At the ωB97X-D3(BJ) level, gaseous LaH(NEtMe)2⁺ (doublet, cation of: bis(ethylmethylamido)hydridolanthanum) shows a charge on the La atom from Hirshfeld population analysis (HPA) of 0.93 e, a Hirshfeld charge of the monatomic H ligand on the La center of -0.26 e, a least positive Hirshfeld charge on one ethylmethylamido ligand of -0.08 e, a most positive Hirshfeld charge on one ethylmethylamido ligand of 0.41 e, a La Hirshfeld spin population of 0.00 and a Hirshfeld spin population ρ_spin of the single-atom H substituent on the central La of 0.00.

At the HSE06 hybrid DFT level, the boron–vacancy complex (B_N–Va_N) in h-boron nitride (at the measured lattice, charge 0, spin 1/2, about Cs symmetry, nucleus: N with 3 B at 1.39 to 1.44 Å, 2.51 Å from the atom with the most spin) shows an isotropic hyperfine parameter A_iso of ¹⁴N of 0.76 MHz, a nitrogen-14 anisotropic hyperfine parameter (A∥ − a)/2 of 2.07 MHz, a quadrupolar coupling constant C_Q for nitrogen-14 of -0.99 MHz, a quadrupole asymmetry parameter of 0.17, a Voronoi spin population of the atom of 0.037 electrons and a s contribution to the site's PAW-sphere spin magnetisation of 0.001 electrons.